Computed values

With optB88-vdW//r2SCAN+rVV10, we obtain for the reaction O-H* + Y(MeCp)3 → O-Y(MeCp)2* + MeCpH (Y(MeCp)3 = tris(methylcyclopentadienyl)yttrium) on non-crystalline HfO₂ with 6.7 surface OH groups per square nanometer (1.19 nm² of surface per supercell) (remark: r2SCAN+rVV10 missed its lab check on barriers; a lower path may exist; crowded by its periodic images; one patch of a glass that a learned potential made) an energy barrier with respect to the adsorbed state of 0.50 eV.
Calculations on the reaction N-H* + Ru(tmm)(CO)3 → N-Ru(CO)3(tmm·H)* (Ru(tmm)(CO)3 = tricarbonyl(trimethylenemethane)ruthenium) on NH₂-terminated α-cristobalite SiO₂(101) (4.9 NH₂/nm²) (1.63 nm² of surface per supercell) with HSE06-D3(BJ)//r2SCAN+rVV10 (remark: r2SCAN+rVV10 missed its lab check on barriers; a lower path may exist; the slab has a lower form; the surface is metastable, as it has a lower form) yield an energy barrier with respect to the adsorbed state of 1.21 eV and a TS energy relative to separated reactants of 0.60 eV.
Calculations on the reaction HfCp(NMe2)3 → C11H22HfN3* + H* (by C-H scission; HfCp(NMe2)3 = (cyclopentadienyl)tris(dimethylamido)hafnium) at a full inhibitor layer of aniline (bound by aniline → C6H6N* + ½ H2; 2.7 per nm²), less one molecule per cell, on clean (110) facet of W (1.48 nm² of surface per supercell) with rev-vdW-DF2//r2SCAN+rVV10 (remark: not checked against measurements; an unconfirmed saddle; its electronic state is in doubt) yield an energy barrier with respect to the adsorbed state of 0.31 eV.
Calculations on the reaction O-H* + MoF6 → O-MoF5* + HF on Si₀.₅Ge₀.₅(100) with Si–Ge dimers each carrying OH on the Si and H on the Ge, the OH alternating sides along the row (1.22 nm² of surface per supercell) with optB88-vdW//r2SCAN+rVV10 (remark: r2SCAN+rVV10 missed its lab check on barriers; an electron probably moves on adsorption; one random arrangement of the alloy) yield an energy barrier with respect to the adsorbed state of 0.63 eV.
With r2SCAN+rVV10, we obtain for the reaction MoOCl4 → MoOCl3* + Cl* on Ru(0001) slab carrying a complete H adlayer in the fcc hollows (1.01 nm² of surface per supercell) (remark: this method missed its lab check on barriers; crowded by its periodic images; the adsorbed molecule is an ion; the saddle may be that of another motion) an energy barrier with respect to the adsorbed state of 0.56 eV.
With optB88-vdW//r2SCAN+rVV10, we obtain for the reaction O-H* + Mo(PhEt)2 → O-Mo(PhEt)(PhEt·H)* (Mo(PhEt)2 = bis(ethylbenzene)molybdenum) on β-Si3N4(0001) with 6.0 OH and 6.0 NH per nm² (1.50 nm² cell) (remark: r2SCAN+rVV10 missed its lab check on barriers; a lower path may exist; the slab has a lower form) an energy barrier with respect to the adsorbed state of 1.40 eV and a TS energy relative to separated reactants of 0.30 eV.
With optB88-vdW//r2SCAN+rVV10, we obtain for the reaction Hf(OtBu)4 → Hf(OtBu)3* + OtBu* (Hf(OtBu)4 = tetrakis(tert-butoxo)hafnium) on a-Al₂O₃ surface covered with fluorine at 7.2 atoms/nm² (2.22 nm² of surface per supercell) (remark: r2SCAN+rVV10 missed its lab check on barriers; a higher saddle may lie on the way; an unconfirmed saddle; includes a rearrangement of the surface; one patch of a glass that a learned potential made; the slab has a lower form) an energy barrier with respect to the adsorbed state of 0.22 eV.
Calculations on the reaction Ru(CO)3(tmm·H)* + H2 → RuH(CO)3* + tmm·H2 on Si(100)-(2×1), with one H on each dimer atom, carrying the product of Si-H* + Ru(tmm)(CO)3 → Si-Ru(CO)3(tmm·H)* (1.18 nm² cell) with HSE06-D3(BJ)//r2SCAN+rVV10 (remark: not checked against measurements; the precursor's own reaction is doubtful) yield an energy barrier with respect to the adsorbed state of 1.27 eV, a TS energy relative to separated reactants of 1.22 eV, a ΔEr for forming the adsorbed products from the non-interacting reactants of -0.56 eV, a reaction energy between isolated reactants and isolated products of 0.60 eV and a by-product desorption energy of 1.16 eV.
Calculations on the reaction RuCpEt(CO)2 → Ru(C5H5)Et(CO)* + CO* (RuCpEt(CO)2 = dicarbonyl(cyclopentadienyl)(ethyl)ruthenium) at a full inhibitor layer of bis(dimethylamino)dimethylsilane (bound by SiMe2(NMe2)2 → SiC4H12N* + C2H6N*; 1.1 per nm²) on clean (100)-oriented TiN surface (1.78 nm² of surface per supercell) with r2SCAN+rVV10 (remark: not checked against measurements; from a constrained structure, not a true saddle; its electronic state is in doubt) yield an energy barrier with respect to the adsorbed state of 1.22 eV.
Calculations on the reaction Hf(OiPr)4 → Hf(OiPr)3* + OiPr* (Hf(OiPr)4 = tetraisopropoxohafnium) on distorted cubic TaN(100), bare (1.54 nm² of surface per supercell) with rev-vdW-DF2//r2SCAN+rVV10 (remark: r2SCAN+rVV10 missed its lab check on barriers; a structure isn't fully relaxed; its electronic state is in doubt; the ideal slab's distortion is peculiar to this cell) yield an energy barrier with respect to the adsorbed state of 1.83 eV and a TS energy relative to separated reactants of -2.25 eV.
With rev-vdW-DF2//r2SCAN+rVV10, we obtain for the reaction O-H* + Hf(MeCp)2Me(OMe) → O-Hf(MeCp)2(OMe)* + CH4 (Hf(MeCp)2Me(OMe) = methoxo(methyl)bis(methylcyclopentadienyl)hafnium) on a-Si₂N₂O with NH₂, OH and NH surface densities of 1.7, 3.4 and 3.4 nm⁻² (1.18 nm² of surface per supercell) (remark: r2SCAN+rVV10 missed its lab check on barriers; its edge-sharing tetrahedra may be unusually reactive; one patch of a glass that a learned potential made; the slab has a lower form) an energy barrier with respect to the adsorbed state of 0.97 eV and a TS energy relative to separated reactants of -0.07 eV.
With ωB97M-V//r2SCAN+rVV10, we obtain for the reaction MoO2Br* + H2 → MoHOBr(OH)* on a-WO₃:OH (4.1 nm⁻², W native-oxide model) after MoO₂Br₂ chemisorption, O-H* + MoO₂Br₂ → O-MoO₂Br* + HBr (1.46 nm² of surface per supercell) (remark: not checked against measurements; one patch of a glass that a learned potential made) an energy barrier with respect to the adsorbed state of 1.57 eV, a TS energy relative to separated reactants of 1.45 eV and a ΔEr for forming the adsorbed products from the non-interacting reactants of 0.09 eV.
With rev-vdW-DF2//r2SCAN+rVV10, we obtain for the reaction C3H9Si* → CH3* + C2H6Si* at a full inhibitor layer of (diethylamino)trimethylsilane (bound by SiMe3(NEt2) → C4H10N* + SiC3H9*; 1.3 per nm²) on clean (110) facet of Mo (1.54 nm² of surface per supercell) (remark: r2SCAN+rVV10 missed its lab check on layers' densities and losses) an activation energy of 0.45 eV.
With r2SCAN+rVV10, we obtain for the reaction Mo(C6H6)(C6H6·H)* + H2 → Mo(C6H6·H)(H2)* + C6H6 (with the co-reactant's H-H bond parted) on amorphous Ta₂O₅ with 4.7 OH/nm² after O-H* + Mo(C₆H₆)₂ → O-Mo(C₆H₆)(C₆H₆·H)* (1.27 nm² of surface per supercell) (remark: not checked against measurements; a lower path may exist; from a constrained structure, not a true saddle; one patch of a glass that a learned potential made; the slab has a lower form) an energy barrier with respect to the adsorbed state of 1.06 eV and a TS energy relative to separated reactants of 0.98 eV.
Calculations on the reaction Si-H* + Hf(NEtMe)4 → Si-Hf(NEtMe)3* + HNEtMe (Hf(NEtMe)4 = tetrakis(ethylmethylamido)hafnium) on (0001) face of 4H-SiC with a single hydrogen atom on every outermost silicon (1.56 nm² of surface per supercell) with ωB97M-V//r2SCAN+rVV10 (remark: r2SCAN+rVV10 missed its lab check on barriers; a lower path may exist; on the hexagonally stacked one of this polytype's two terraces; the saddle may be that of another motion) yield an energy barrier with respect to the adsorbed state of 1.54 eV and a TS energy relative to separated reactants of 0.73 eV.
With optB88-vdW//r2SCAN+rVV10, we obtain for the reaction C4H3S* + H2 → thiophene + H* at a full inhibitor layer of thiophene (bound by thiophene → C4H3S* + ½ H2; 4.7 per nm²) on bare Cu(111) (1.48 nm² cell) (remark: r2SCAN+rVV10 missed its lab check on layers' densities and losses) an energy barrier with respect to the adsorbed state of 1.25 eV, a TS energy relative to separated reactants of 1.18 eV, a ΔEr for forming the adsorbed products from the non-interacting reactants of -0.74 eV, a reaction energy between isolated reactants and isolated products of 0.02 eV, an overall energy change from isolated reactants to isolated products (with annealing of the surface) of -0.10 eV and a by-product desorption energy of 0.77 eV.
Calculations on the reaction C2H5O* → C2H4 + OH* at a full inhibitor layer of ethanol (bound by EtOH → C2H5O* + H*; 5.1 per nm²) on clean C54-TiSi₂(001) (1.57 nm² of surface per supercell) with optB88-vdW//r2SCAN+rVV10 (remark: r2SCAN+rVV10 missed its lab check on layers' densities and losses; a lower path may exist; the slab has a lower form) yield an activation energy of 1.67 eV.
With optB88-vdW//r2SCAN+rVV10, we obtain for the reaction Ge2H6 → GeH3* + GeH3* on clean germanium (100) surface with p(2×2) ordering of buckled dimers (1.28 nm² of surface per supercell) (remark: r2SCAN+rVV10 missed its lab check on barriers; a lower path may exist; an approximate top, which may be no true saddle) an energy barrier with respect to the adsorbed state of 0.59 eV and a TS energy relative to separated reactants of -0.01 eV.
Calculations on the reaction Ru(dmpd)* + H2 → RuH* + Hdmpd on AlN(0001), with NH2 on three in four of the top Al atoms and NH3 on the rest, carrying the product of N-H* + Ru(dmpd)2 → N-Ru(dmpd)* + Hdmpd (1.00 nm² of surface per supercell) with optB88-vdW//r2SCAN+rVV10 (remark: not checked against measurements; the polar slab has an unscreened field; the precursor's own reaction is doubtful; the reference surface relaxed to a lower form; the saddle may be that of another motion) yield an energy barrier with respect to the adsorbed state of 1.39 eV and a TS energy relative to separated reactants of 1.28 eV.
Calculations on the reaction O-H* + MoOCl4 → O-MoCl4(OH)* on rutile SnO₂(110), hydroxylated (terminal OH: 4.7 nm⁻², bridging OH: 4.7 nm⁻²) (1.29 nm² of surface per supercell) with r2SCAN+rVV10 (remark: this method missed its lab check on barriers; a lower, reacted state exists; includes a surface proton's move; other bonds change too; sensitive to the slab's thickness; the saddle may be that of another motion) yield an energy barrier with respect to the adsorbed state of 0.88 eV.
With rev-vdW-DF2//r2SCAN+rVV10, we obtain for the reaction Ru(tmm)(CO)3 → Ru(tmm)(CO)2* + CO* (Ru(tmm)(CO)3 = tricarbonyl(trimethylenemethane)ruthenium) on bare TiC(100) (1.21 nm² cell) (remark: r2SCAN+rVV10 missed its lab check on barriers; a lower, reacted state exists) an energy barrier with respect to the adsorbed state of 0.67 eV.
With optB88-vdW//r2SCAN+rVV10, we obtain for the reaction Ru(EtCp)(NC4H4) → Ru(NC4H4)* + EtCp* (Ru(EtCp)(NC4H4) = (ethylcyclopentadienyl)(pyrrolyl)ruthenium) on clean (111) facet of Pt (1.07 nm² of surface per supercell) (remark: r2SCAN+rVV10 missed its lab check on barriers; a lower, reacted state exists; crowded by its periodic images; its electronic state is in doubt) an energy barrier with respect to the adsorbed state of 0.96 eV.
With optB88-vdW//r2SCAN+rVV10, we obtain for the reaction MoOF3* + H2 → MoHOF2* + HF on hydroxylated monoclinic ZrO₂(1̄11) slab with 4.5 bridging OH groups per square nanometre, bearing the O-H* + MoOF₄ → O-MoOF₃* + HF product (1.33 nm² of surface per supercell) (remark: not checked against measurements; includes a rearrangement of the surface; the saddle may be that of another motion) an energy barrier with respect to the adsorbed state of 1.30 eV.
Calculations on the reaction Ru(EtCp)2 → Ru(EtCp)* + EtCp* (Ru(EtCp)2 = bis(ethylcyclopentadienyl)ruthenium) on bare Ta(110) (1.23 nm² cell) with rev-vdW-DF2//r2SCAN+rVV10 (remark: r2SCAN+rVV10 missed its lab check on barriers; a higher saddle may lie on the way; the adsorbed molecule has a nearly broken bond) yield an energy barrier with respect to the adsorbed state of 0.73 eV.
With r2SCAN+rVV10, we obtain for the reaction Mo(CO)2(NO)* + H2 → MoH(CO)2(NO)* + H* (with that H on an atom that held the fragment) on Cu2O(100) with 5.6 bridging OH per nm² (a model of copper's native oxide), carrying the product of O-H* + Mo(MeCp)(CO)2(NO) → O-Mo(CO)2(NO)* + MeCpH (1.43 nm² of surface per supercell) (remark: not checked against measurements) an energy barrier with respect to the adsorbed state of 1.04 eV, a TS energy relative to separated reactants of 0.95 eV and a ΔEr for forming the adsorbed products from the non-interacting reactants of -0.39 eV.